Computed values

We ran HSE06 on the (10-14) AgAsSe2 surface [R-3m, rhombohedral] (terminated by AgAsSe2 over AgAsSe2, from the bulk band edges) and found that its EA is 4.2 eV. When AlZnBa [Cmcm, orthorhombic] is calculated with r2SCAN+rVV10, the net magnetic moment of the monolayer is 0.19 μB per formula unit, the layer height h from lowest to highest nucleus is 5.78 Å, the d_interlayer (bulk) is 10.02 Å and the shortest interatomic distance between layers is 4.70 Å. When NiLa4O8 [Cmmm, orthorhombic] is calculated with r2SCAN, the mean atomic volume is 14 Å3/atom. We ran r2SCAN on the (10-10) ZnS surface [P6_3mc, hexagonal] (terminated by Zn7S7 over Zn6S6) and found that its calculated surface electronic gap is 0.83 eV. We ran r2SCAN+rVV10 on a random alloy of TiTe0.476Se1.524 [P-3m1] and found that its mean atomic volume is 24 Å3/atom. When a chemically disordered alloy of CuTiCoS4 [Fd-3m, cubic] is calculated with r2SCAN, the mean atomic volume is 16 Å3/atom. When In on Mg's site in CuMg2InS4 [I-42m] is calculated with r2SCAN with HSE06 band edges (remark: further charges may be stable), the number of unpaired spins in charge state +1 is 0.00 and the number of unpaired spins in charge state 0 is 1. We ran HSE06 on an As-on-Cd antisite defect (AsCd) in chalcopyrite CdGeAs2 [I-42d, tetragonal] and found that its (1+/0) charge transition level above the VBM is 0.52 eV and its (1+/0) charge transition level below the CBM is 0.00 eV.